Calculated properties

Q: What does r²SCAN give for the 197Au Mössbauer spectrum of Y2Pt3AuGa4 [P-4m2]?
A: The quadrupole splitting (Au) is 0.69 mm/s, the field gradient Vzz (Au) is 6.49 ×10²¹ V/m² and the field gradient's asymmetry (Au) is 0.00.

Task: estimate the r²SCAN result for recoil-free γ-ray resonance absorption by iridium-193 in Ba5IrAg [C2/c].
Answer: quadrupole splitting (Ir) -1.02 mm/s, field gradient Vzz (Ir) -6.19 ×10²¹ V/m² and field gradient's asymmetry (Ir) 0.64

Task: estimate the r²SCAN result for the 193Ir Mössbauer spectrum of K2IrCuH6 [P-3m1].
Answer: quadrupole splitting (Ir) 0.05 mm/s, field gradient Vzz (Ir) 0.31 ×10²¹ V/m² and field gradient's asymmetry (Ir) 0.00

Task: estimate the r²SCAN result for recoil-free γ-ray resonance absorption by gold-197 in Y2Cu3Au [Imm2].
Answer: quadrupole splitting (Au) -3.52 mm/s, field gradient Vzz (Au) -30.1 ×10²¹ V/m² and field gradient's asymmetry (Au) 0.81

Task: estimate the r²SCAN result for the 193Ir Mössbauer spectrum of Sr2Ca2IrO6 [C2].
Answer: quadrupole splitting (Ir) -4.66 mm/s, field gradient Vzz (Ir) -29.1 ×10²¹ V/m² and field gradient's asymmetry (Ir) 0.48

Task: estimate the r²SCAN result for recoil-free γ-ray resonance absorption by iridium-193 in Cs3NaIrO4 [C2/c].
Answer: quadrupole splitting (Ir) 8.28 mm/s, field gradient Vzz (Ir) 53.7 ×10²¹ V/m² and field gradient's asymmetry (Ir) 0.03

Q: What does r²SCAN give for recoil-free γ-ray resonance absorption by gold-197 in Ba2PdAu [P4/mmm]?
A: The quadrupole splitting (Au) is -0.29 mm/s, the field gradient Vzz (Au) is -2.71 ×10²¹ V/m² and the field gradient's asymmetry (Au) is 0.00.

Q: What does r²SCAN give for recoil-free γ-ray resonance absorption by gold-197 in Sr2AgAu [Pmc21]?
A: The quadrupole splitting (Au) is 1.47 mm/s, the field gradient Vzz (Au) is 13.2 ×10²¹ V/m² and the field gradient's asymmetry (Au) is 0.58.